Calculated properties

vdW-DF3-opt1 gives zinc-blende InN a computed gap between the highest occupied and lowest unoccupied levels of 0.000 eV.
HSE06 predicts that the point defect Vac_Cl[0] (site 1 of 2) in rhombohedral Na3LuCl6 [R3] (30-atom simulation cell) has a computed largest gap near E_F of 4.403 eV, a computed gap between the highest occupied and lowest unoccupied levels of 1.060 eV, a net spin magnetization integrated over the cell of 1 μ_B and a max. atomic spin moment m_s of 0.111 μ_B.
optB86b-vdW predicts that monoclinic PdAu5 [P2/m] has a N(E) within ~0.4 eV of E_F of 0.301 states/eV per atom.
HSE06 predicts that the point defect Al_Ge (site 3 of 3) in orthorhombic Ca2TaPt3Ge4 [C222] (1 out of 12) has a substitution energy E_sub of 0.74 eV.
GGA-PBEsol predicts that the point defect Ga_Zn in stannite-type CuZn2InS4 (1 out of 8) has a substitution energy E_sub of 1.27 eV.
GGA-PBEsol gives orthorhombic YScGe2 [Pmc21] a softest optical mode frequency at q = 0 (negative if unstable) of 91.39 cm^-1.
GGA-PBEsol gives a neutral Cu-on-As antisite (4-fold site) in Ca3Cu2Ni2As4 [P-3m1] (33-atom cell, from the pure elements) a defect formation energy of 2.62 eV.
mBEEF gives orthorhombic LaLu2AlO6 [Pmn21] (remark: doubtful) a harmonic mean of the directional hole effective masses of 2.648 mₑ.
GGA-PBEsol gives monoclinic CrPd2Au6 [C2/m] (remark: not the ground state; without LO-TO splitting) a highest optical phonon frequency at Γ of 207 cm^-1.
SevenNet-l3i5+D3(BJ) (machine-learned potential) gives orthorhombic CdHg4Te5 [Imm2] a B_0 of 38 GPa.
r²SCAN predicts that the point defect Ti_Cr (site 2 of 2) in rhombohedral MgCr4S8 [R-3m] (1 out of 8) has a N(E) within ~0.4 eV of E_F of 0.365 states/eV per atom, a spin polarisation near the Fermi level of 80.64 %, a net spin magnetization integrated over the cell of 18.03 μ_B and a max. atomic spin moment m_s of 2.821 μ_B.
SG4 predicts that the point defect Sn_Ga (16-fold site) in monoclinic Y7Ga3N2 [P2/m] (1 out of 6) (remark: doubtful: it includes the strain energy of another functional's geometry) has a substitution energy E_sub of -0.83 eV.